DFT results

* P42/nmc ZrO2(001) on I41/a CaWO4(001): r2SCAN+rVV10 with HSE06 band edges VBO (ZrO₂ relative to CaWO₄) 0.02 eV, CBO (ZrO₂ relative to CaWO₄) 0.13 eV
* AlP(110)/cubic ZnS(110): r2SCAN+rVV10 with HSE06 band edges VBO (AlP relative to ZnS) 0.73 eV
* BeTe(110)/Si(110): r2SCAN+rVV10 with dielectric-dependent hybrid r2SCAN band edges VBO (BeTe relative to Si) -0.50 eV
* CaGeN₂(001)/AlP(100): r2SCAN+rVV10 with HSE06 band edges VBO (CaGeN₂ relative to AlP) -0.74 eV, CBO (CaGeN₂ relative to AlP) 1.00 eV